First-principles data

DFT-PBEsol predicts that rhombohedral AlInCdO4 in #160 (pressure: 15 GPa) has a calculated band gap of 1.1 eV.